We ran AM05 on a (0001)-oriented film of Mn₂Bi₃ (≈9 Å thick, Mn → Ti substitution at the outermost Mn sites) and found that its average DOS within approximately ±0.2 eV of the Fermi level is 0.662 states/eV per atom, its near-EF spin polarization is -29.60 % and its largest single-site spin moment (m_max) is 3.157 μ_B.

We ran LDA on a (110) slab of Heusler Zr₂TiAl (9.5 Å thick film) and found that its average DOS within approximately ±0.2 eV of the Fermi level is 1.725 states/eV per atom, its near-EF spin polarization is 1.61 % and its largest single-site spin moment (m_max) is 0.668 μ_B.

When a (111)-oriented film of ThPb₃ (≈11 Å thick, Pb → Sn substitution at the outermost Pb sites) is calculated with PBEsol, the average DOS within approximately ±0.2 eV of the Fermi level is 0.848 states/eV per atom.

We ran LDA on a (001) slab of V₄Al₅ [I4/mmm] (5.3 Å thick film) and found that its average DOS within approximately ±0.2 eV of the Fermi level is 0.981 states/eV per atom.

We ran rev-vdW-DF2 on a (100) slab of ZrPt₇Ge₂ [I4/mmm] (8.0 Å thick film) and found that its average DOS within approximately ±0.2 eV of the Fermi level is 0.472 states/eV per atom.

We ran r2SCAN on the (010) surface of Ni2CuAl4 [Amm2] (5.5 Å film) (remark: doubtful: the cells may differ in a second way, such as a distortion that only some of them made, so their differences needn't come from the stated change) and found that its average DOS within approximately ±0.2 eV of the Fermi level is 0.418 states/eV per atom.

We ran r²SCAN+SOC on a (010) slab of ordered In₀.₈Ga₀.₂Te [Immm] (12.3 Å thick film) (remark: doubtful) and found that its average DOS within approximately ±0.2 eV of the Fermi level is 0.310 states/eV per atom.

We ran HSE06 on a (100) slab of MgAg₃ZnGa [P2₁/m] (7.4 Å thick film) (remark: doubtful) and found that its average DOS within approximately ±0.2 eV of the Fermi level is 0.406 states/eV per atom.